Calculated properties

At the r2SCAN+rVV10 level, Bi2O3 (space group P-421c) shows a formation energy of -1.3 eV/atom. Measurements on Bi2O3 (P21/c) find a formation enthalpy of -576 kJ/mol (298 K). At the DFT-r2SCAN level, Y4Pt3 (space group I-43d, no. 220) shows a formation energy of -1.2 eV/atom. At the r2SCAN+rVV10 level, La3Si3Cl2 (space group C2/m) shows a formation energy of -1.5 eV/atom. According to DFT-r2SCAN, Ca3GaN3 (space group Cm, no. 8) has a formation energy of -0.9 eV/atom.